Simulation summary

1. BaAl(PO4)2 (P-3m1): DFT (r2SCAN) nearest neighbours (P–O) 1.53 Å, nearest neighbours (Al–O) 1.86 Å, nearest neighbours (Ba–O) 2.91 Å